Computed values

Task: estimate the r2SCAN result for ordered Cu2Te2.5Se0.5 (space group Pmmn, orthorhombic).
Answer: product of resistivity and electron mean free path along the least favourable axis 31.4 ×10⁻¹⁶ Ω m²

Q: What does r2SCAN give for TiNb (space group P4/nmm, tetragonal)?
A: The average atomic basin volume of titanium from Bader analysis is 14.5 Å^3 and the average atomic basin volume of niobium from Bader analysis is 21.0 Å^3.